Ti4Ta2Al3C3 in C2/c by r2SCAN → electrons per atom (filled shells, Ti 3d) 2.8, band centre from the Fermi level (filled shells, Ti 3d) -2.34 eV, electrons per atom (filled shells, Ta 5d) 3.9, band centre from the Fermi level (filled shells, Ta 5d) -3.11 eV, electrons per atom (filled shells, Al 3p) 2.3, band centre from the Fermi level (filled shells, Al 3p) -2.79 eV
Hf2AgZn in P4mm by r2SCAN → electrons per atom (filled shells, Hf 5d) 3.2, band centre from the Fermi level (filled shells, Hf 5d) -1.75 eV, electrons per atom (filled shells, Ag 4d) 9.8, band centre from the Fermi level (filled shells, Ag 4d) -5.25 eV, electrons per atom (filled shells, Zn 3d) 10, band centre from the Fermi level (filled shells, Zn 3d) -7.53 eV